## Pb3BeSSe3 in Cm
MACE-MPA-0 (machine-learned potential) results
shear modulus (Hill average): 8.50 GPa
Young's modulus (Hill average): 22.43 GPa
Poisson's ratio (Hill average): 0.319
longitudinal speed of sound in a polycrystal: 2.216 km/s
transverse speed of sound in a polycrystal: 1.143 km/s
elastic Debye temperature: 124.4 K

## Ga3Al2P4Sb in Imm2, +1.5% biaxial strain in the (001) plane
OFR2 results
calculated band gap: 0.90 eV